Calculated properties

* aluminum–ligand bond scission Al(N(CH3)2)Cl2* → AlCl2* + N(CH3)2* on Al/Ru-terminated RuAl(110): RPBE//rev-vdW-DF2 (remark: this method puts whole depositions too far uphill) reaction energy (each species adsorbed separately) 0.44 eV
* elementary step SiH2I2* → SiH2I* + I* on the Co/Si-terminated CoSi(100) surface precovered by 1.3 iPr-amd nm⁻², 1.56 nm² cell, iPr-amd: N,N'-diisopropylacetamidinate: rev-vdW-DF2 (remark: not checked against measurements) reaction energy (each species adsorbed separately) -1.04 eV
* *HCOOH → *CHOH + *O on CO*-precovered Ir(211), 9.1 CO* nm⁻², 1.09 nm² of surface per periodic cell: rev-vdW-DF2 (remark: not checked against measurements) reaction energy (each species adsorbed separately) 0.99 eV
* Si(111), with one F on each top Si atom, etch step (*Si)3SiF + NF3(g) → (*Si)2SiF2 + *Si(NF2) (NF3 breaking the Si-Si back bond), 1.15 nm² cell: HSE06-D3(BJ)//r2SCAN+rVV10 with a ωB97M-V cluster correction (remark: not checked against measurements; a ligand bridges two atoms, which the equation doesn't show; other bonds change too) reaction energy (from the separated reactants to the product) -0.85 eV
* the reaction Ti(CH3)2Cp2* + H* → Ti(CH3)Cp2* + CH4* on Si-terminated TiSi(210) (axes b < c < a): optB88-vdW//rev-vdW-DF2 (remark: this method puts whole depositions too far uphill) reaction energy (each species adsorbed separately) -0.89 eV
* the reaction Al(CH3)Cl2* → AlCl2* + CH3* on Al-terminated NiAl(100): rev-vdW-DF2 (remark: this method puts whole depositions too far uphill) reaction energy (each species adsorbed separately) 0.14 eV
* *SiHCl → *SiH + *Cl over Rh(100): optB88-vdW//rev-vdW-DF2 (remark: not checked against measurements) reaction energy (each species adsorbed separately) -1.17 eV
* dissociation of adsorbed SiH4 to adsorbed SiH3 and H on Ru(10-15) with 1.8 preadsorbed acetylacetonate ligands per nm², 1.69 nm² cell, acac: acetylacetonate: r2SCAN+rVV10//rev-vdW-DF2 (remark: not checked against measurements; an adsorbed state may be short-lived; it may split as it lands) reaction energy (each species adsorbed separately) -0.29 eV
* clean Si(001)-2x1 with its in-plane lattice constant changed by −1.5%, reaction Sb (adatom) + Si (top layer) → Sb (top layer) + Si (adatom) (an adatom's exchange into the top layer), cell cross-section 2.29 nm² parallel to the surface: HSE06-D3(BJ)//r2SCAN+rVV10 (remark: not checked against measurements) reaction energy -0.33 eV
* α-AlF3(01-12) with an added AlF3 monomer, ligand transfer F* + Ga(NMe2)3 → NMe2* + GaF(NMe2)2, which hands NMe2 to the added Al atom (originally bonded to 5 F), simulation cell with a 1.92 nm² cross-section parallel to the surface: HSE06-D3(BJ)//r2SCAN+rVV10 (remark: not checked against measurements; the product has a lower form) reaction energy (from the separated reactants to the separated products) 0.62 eV, desorption energy of the gaseous product 2.77 eV
* the reaction Zn(C2H5)2* + WCl5* → Zn(C2H5)2Cl* + WCl4* on W(110): rev-vdW-DF2 (remark: this method puts whole depositions too far uphill; a bond is so stretched that an adsorbate may be little more than its pieces) reaction energy (each species adsorbed separately) 0.81 eV
* elementary step SiFI* + * → SiI* + F* on Mo5Si3(110) with Si termination: r2SCAN+rVV10//rev-vdW-DF2 (remark: not checked against measurements) reaction energy (each species adsorbed separately) 0.30 eV
* otherwise clean GaAs(111)A 2×2 surface, reaction Cl* + H* → HCl(g) (recombinative desorption) at two bonded surface atoms (Ga-Cl and As-H), cell cross-section 1.66 nm² parallel to the surface: ωB97M-V//r2SCAN+rVV10 (remark: not checked against measurements) reaction energy (to the separated products) 1.09 eV, reaction energy (to the adsorbed products, before desorption) 0.83 eV, desorption energy of the gaseous product 0.26 eV
* the reaction NiHCl* + H* → NiCl* + H2* on Ni(111): rev-vdW-DF2 (remark: this method puts whole depositions too far uphill) reaction energy (each species adsorbed separately) 0.96 eV
* surface reaction SiCl3I_ads → SiCl3_ads + I_ads on tetragonal MoSi2(110) terminated by both Mo and Si atoms: r2SCAN+rVV10//rev-vdW-DF2 (remark: not checked against measurements) reaction energy (each species adsorbed separately) -0.49 eV
* reaction HfCp2Cl2* → HfCp2Cl* + Cl* on Si-terminated HfSi(210) (axes b < c < a): rev-vdW-DF2 (remark: this method puts whole depositions too far uphill) reaction energy (each species adsorbed separately) 0.03 eV